DFT results

When Ni2As3 in R-3c is calculated with r²SCAN, the unscreened Drude plasma energy is 3.65 eV, the lowest bare plasma energy over all polarisations is 3.51 eV, the energy of the lowest-lying plasmon is 19.73 eV, the negative of the ratio of the real to the imaginary part of the permittivity at 633 nm is 0.07, the opaque-surface solar absorptance α_sol is 37 % and the light transmittance τv of a 10 nm layer is 16 %.
We ran r2SCAN+rVV10 on La4BiAsSe2 in P2/m and found that its unscreened Drude plasma energy is 3.43 eV, its lowest bare plasma energy over all polarisations is 3.28 eV, its energy of the lowest-lying plasmon is 1.33 eV, its width of the transparent window on the high-energy side of the plasmon is 0.24 eV, its opaque-surface solar absorptance α_sol is 63 % and its light transmittance τv of a 10 nm layer is 53 %.
We ran r²SCAN on Zr8Cu3Zn in P4/mmm and found that its unscreened Drude plasma energy is 3.47 eV, its lowest bare plasma energy over all polarisations is 2.79 eV, its energy of the lowest-lying plasmon is 15.65 eV, its negative of the ratio of the real to the imaginary part of the permittivity at 633 nm is 0.02, its opaque-surface solar absorptance α_sol is 39 % and its light transmittance τv of a 10 nm layer is 19 %.
We ran r²SCAN on Mg4Sn2Bi in P21/m, no. 11 and found that its unscreened Drude plasma energy is 4.43 eV, its lowest bare plasma energy over all polarisations is 3.36 eV, its energy of the lowest-lying plasmon is 13.05 eV, its negative of the ratio of the real to the imaginary part of the permittivity at 633 nm is 0.37, its opaque-surface solar absorptance α_sol is 32 % and its light transmittance τv of a 10 nm layer is 17 %.
We ran r²SCAN on LaCu5Ga2 in Immm, no. 71 and found that its unscreened Drude plasma energy is 5.15 eV, its lowest bare plasma energy over all polarisations is 4.63 eV, its energy of the lowest-lying plasmon is 13.29 eV, its negative of the ratio of the real to the imaginary part of the permittivity at 633 nm is 1.3, its opaque-surface solar absorptance α_sol is 29 % and its light transmittance τv of a 10 nm layer is 39 %.
We ran r²SCAN on Y8AsP3Se4 in R-3m, no. 166 and found that its unscreened Drude plasma energy is 4.31 eV, its lowest bare plasma energy over all polarisations is 3.64 eV, its energy of the lowest-lying plasmon is 1.77 eV, its width of the transparent window on the high-energy side of the plasmon is 0.43 eV, its opaque-surface solar absorptance α_sol is 56 % and its light transmittance τv of a 10 nm layer is 78 %.
We ran r²SCAN on SrNi4Sn2 in I4/mcm, no. 140 and found that its unscreened Drude plasma energy is 3.41 eV, its lowest bare plasma energy over all polarisations is 3.13 eV, its energy of the lowest-lying plasmon is 14.15 eV, its negative of the ratio of the real to the imaginary part of the permittivity at 633 nm is 0.11, its opaque-surface solar absorptance α_sol is 45 % and its light transmittance τv of a 10 nm layer is 42 %.
When Ba2MgAg6In in C2/m is calculated with r²SCAN, the unscreened Drude plasma energy is 3.18 eV, the lowest bare plasma energy over all polarisations is 2.50 eV, the energy of the lowest-lying plasmon is 8.05 eV, the negative of the ratio of the real to the imaginary part of the permittivity at 633 nm is 1.0, the opaque-surface solar absorptance α_sol is 31 % and the light transmittance τv of a 10 nm layer is 40 %.
When LaIn2Sb in P4/mmm, no. 123 is calculated with r2SCAN+rVV10, the unscreened Drude plasma energy is 6.27 eV, the lowest bare plasma energy over all polarisations is 6.00 eV, the energy of the lowest-lying plasmon is 12.48 eV, the negative of the ratio of the real to the imaginary part of the permittivity at 633 nm is 0.98, the opaque-surface solar absorptance α_sol is 29 % and the light transmittance τv of a 10 nm layer is 29 %.
We ran r²SCAN on Fe7CoN2 in Fm-3m, no. 225 and found that its unscreened Drude plasma energy is 3.19 eV, its energy of the lowest-lying plasmon is 12.63 eV, its opaque-surface solar absorptance α_sol is 47 %, its light transmittance τv of a 10 nm layer is 27 % and its average interband ε₂ between 800 and 2500 nm is 34.
When Ca2AgZn5 in Cmcm, no. 63 is calculated with r²SCAN, the unscreened Drude plasma energy is 4.55 eV, the lowest bare plasma energy over all polarisations is 3.74 eV, the energy of the lowest-lying plasmon is 10.64 eV, the negative of the ratio of the real to the imaginary part of the permittivity at 633 nm is 1.2, the opaque-surface solar absorptance α_sol is 24 % and the light transmittance τv of a 10 nm layer is 30 %.
When CaLa3Co in Pm-3m, no. 221 is calculated with r²SCAN, the unscreened Drude plasma energy is 2.26 eV, the energy of the lowest-lying plasmon is 9.66 eV, the negative of the ratio of the real to the imaginary part of the permittivity at 633 nm is 0.01, the opaque-surface solar absorptance α_sol is 39 %, the light transmittance τv of a 10 nm layer is 26 % and the average interband ε₂ between 800 and 2500 nm is 42.
We ran r²SCAN on V11Pt in Immm, no. 71 and found that its unscreened Drude plasma energy is 5.16 eV, its lowest bare plasma energy over all polarisations is 4.71 eV, its energy of the lowest-lying plasmon is 10.56 eV, its negative of the ratio of the real to the imaginary part of the permittivity at 633 nm is 0.13, its opaque-surface solar absorptance α_sol is 36 % and its light transmittance τv of a 10 nm layer is 18 %.
We ran r²SCAN on ScNi2Ga2 in I4/mmm, no. 139 and found that its unscreened Drude plasma energy is 4.52 eV, its lowest bare plasma energy over all polarisations is 3.61 eV, its energy of the lowest-lying plasmon is 14.60 eV, its negative of the ratio of the real to the imaginary part of the permittivity at 633 nm is 0.34, its opaque-surface solar absorptance α_sol is 39 % and its light transmittance τv of a 10 nm layer is 38 %.
When Ba4IrAuI2 in P2/m is calculated with r2SCAN+rVV10, the unscreened Drude plasma energy is 2.66 eV, the lowest bare plasma energy over all polarisations is 1.69 eV, the energy of the lowest-lying plasmon is 8.95 eV, the opaque-surface solar absorptance α_sol is 73 %, the light transmittance τv of a 10 nm layer is 66 % and the width of the energy range where the principal components of Re ε differ in sign is 0.27 eV.
When CaYCu2Ga4 in Amm2, no. 38 is calculated with r²SCAN, the unscreened Drude plasma energy is 3.72 eV, the lowest bare plasma energy over all polarisations is 3.62 eV, the energy of the lowest-lying plasmon is 13.81 eV, the negative of the ratio of the real to the imaginary part of the permittivity at 633 nm is 0.08, the opaque-surface solar absorptance α_sol is 41 % and the light transmittance τv of a 10 nm layer is 20 %.